rhombohedral Li3CaMnN3 in R-3 / r2SCAN meta-GGA / bulk-to-shear modulus ratio 1.31 / speed of sound (longitudinal) 7.88 km/s / sound velocity vT (shear mode) 4.85 km/s / mean sound velocity vm 5.35 km/s / Debye temperature 720 K / theoretical minimum κL 2.0 W m-1 K-1
Ruddlesden–Popper NaNdTiO4 in P4/nmm / r2SCAN meta-GGA / bulk-to-shear modulus ratio 2.19 / speed of sound (longitudinal) 6.27 km/s / sound velocity vT (shear mode) 3.34 km/s / mean sound velocity vm 3.74 km/s / Debye temperature 474 K / theoretical minimum κL 1.3 W m-1 K-1
Ag2Nb4O11 in Cc / r2SCAN meta-GGA / bulk-to-shear modulus ratio 3.80 / speed of sound (longitudinal) 5.69 km/s / sound velocity vT (shear mode) 2.51 km/s / mean sound velocity vm 2.83 km/s / Debye temperature 366 K / theoretical minimum κL 1.1 W m-1 K-1
MnAu2Zn5 in I4/mmm / r2SCAN meta-GGA (remark: metallic, and in good metals electrons carry most of the heat) / bulk-to-shear modulus ratio 2.76 / speed of sound (longitudinal) 3.83 km/s / sound velocity vT (shear mode) 1.89 km/s / mean sound velocity vm 2.12 km/s / Debye temperature 257 K / theoretical minimum κL 0.70 W m-1 K-1
monoclinic Pt3In2Sn2 in C2/m / r2SCAN meta-GGA (remark: metallic, and in good metals electrons carry most of the heat) / bulk-to-shear modulus ratio 3.26 / speed of sound (longitudinal) 3.70 km/s / sound velocity vT (shear mode) 1.73 km/s / mean sound velocity vm 1.95 km/s / Debye temperature 211 K / theoretical minimum κL 0.53 W m-1 K-1
rhombohedral Pd3Se4 in R-3m / r²SCAN+rVV10 / bulk-to-shear modulus ratio 2.57 / speed of sound (longitudinal) 3.64 km/s / sound velocity vT (shear mode) 1.84 km/s / mean sound velocity vm 2.06 km/s / Debye temperature 228 K / theoretical minimum κL 0.56 W m-1 K-1
trigonal Sr3Al2TaO9 in P-3m1 / r2SCAN meta-GGA (remark: metallic, and in good metals electrons carry most of the heat) / bulk-to-shear modulus ratio 1.65 / speed of sound (longitudinal) 7.27 km/s / sound velocity vT (shear mode) 4.20 km/s / mean sound velocity vm 4.67 km/s / Debye temperature 615 K / theoretical minimum κL 1.7 W m-1 K-1
Sc2V2Ge2N in I4/mmm / r2SCAN meta-GGA (remark: metallic, and in good metals electrons carry most of the heat) / bulk-to-shear modulus ratio 1.52 / speed of sound (longitudinal) 6.27 km/s / sound velocity vT (shear mode) 3.71 km/s / mean sound velocity vm 4.11 km/s / Debye temperature 488 K / theoretical minimum κL 1.2 W m-1 K-1